First-principles data

[non-SCC DFTB+LJ (tight binding)] phenanthrene (C14H10), at 1 GPa (remark: doubtful): hole eff. mass (directional harmonic avg.) = 6.964 mₑ
[GLLB-SC] Mg2ZnBN3 (P63/mmc, hexagonal): hole eff. mass (directional harmonic avg.) = 0.475 mₑ
[r²SCAN+D3(BJ)] SiH2Br2 (C2/c, monoclinic), at 4 GPa (remark: doubtful): hole eff. mass (directional harmonic avg.) = 1.280 mₑ
[PBEsol] B3 MgTe, at 4.5 GPa: hole eff. mass (directional harmonic avg.) = 0.405 mₑ
[r2SCAN] InAl2Sb3 (Imm2, orthorhombic), +0.75% shear strain between [010] and [100]: hole eff. mass (directional harmonic avg.) = 0.171 mₑ, strain energy = 0.109 meV atom⁻¹, shear stress = 0.149 GPa
[WC] Mg5SeTe4 (I-4): hole eff. mass (directional harmonic avg.) = 0.440 mₑ
[r²SCAN+D3(BJ)] C4H16B5NO11 (P1, triclinic), +0.75% biaxial strain in the (001) plane (remark: doubtful: the cell isn't fully relaxed): hole eff. mass (directional harmonic avg.) = 8.063 mₑ, strain energy = 0.131 meV atom⁻¹, ⟨σ_∥⟩ (tension positive) = 0.179 GPa
[r2SCAN] ordered W0.25Mo0.75Se2 (P-6m2, hexagonal), -2% biaxial strain in the (0001) plane (remark: doubtful): hole eff. mass (directional harmonic avg.) = 0.693 mₑ
[TASK] ordered CuIn0.5Ga0.5S2 (I-42m, tetragonal), at 4.5 GPa: hole eff. mass (directional harmonic avg.) = 0.516 mₑ
[r2SCAN] MgHfPb2O6 (F-43m, cubic) (remark: doubtful): hole eff. mass (directional harmonic avg.) = 1.635 mₑ
[rVV10] C6H6O4 (P21, monoclinic) (remark: doubtful): hole eff. mass (directional harmonic avg.) = 3.715 mₑ
[GAM] BeTe (F-43m, cubic), -1.2% uniaxial strain along [110]: hole eff. mass (directional harmonic avg.) = 0.293 mₑ, strain energy = 1.108 meV atom⁻¹, stress along the uniaxial loading direction (positive for tension) = -1.199 GPa
[GLLB-SC] baddeleyite TiO2, +2% uniaxial strain along [010]: hole eff. mass (directional harmonic avg.) = 1.157 mₑ [experimental value: unstrained TiO2 (anatase, I41/amd): hole mass 0.8 m_e (298 K)]
[r2SCAN] Rb2SrSn2S4 (C2/m, monoclinic), +2% biaxial strain in the (001) plane (remark: doubtful): hole eff. mass (directional harmonic avg.) = 0.617 mₑ
[PBEsol+D3(BJ)] CF4 phase II, at 2 GPa (remark: doubtful): hole eff. mass (directional harmonic avg.) = 6.223 mₑ
[LDA] ordered Sc0.5Ga0.5N (P3m1, trigonal), at 6 GPa (remark: doubtful): hole eff. mass (directional harmonic avg.) = 1.396 mₑ